crystal	space group	experiment	theory	formation enthalpy [eV atom⁻¹]
iron gold oxide FeAuO₂	#194	-	r²SCAN+U	-1.1
magnesium zinc beryllium telluride MgZnBe₂Te₄	#82	-	r2SCAN	-0.6
Sb₃AsO₆	#198	-	HSE06	-1.2
La2Ti5O13	Pba2	-	r2SCAN	-3.4
mercury platinum telluride HgPtTe	#216	-	r²SCAN+rVV10	0.0
vanadium dioxide	#129	VO2 (P21/c): formation enthalpy = -717.6 kJ/mol, or -2.479 eV/atom (298.15 K)	r²SCAN+D4	-2.5
BaCu2O4	Fmmm	-	r²SCAN+U	-1.4
intermetallic Cu₃Ga₃Al	#164	-	r2SCAN	-0.1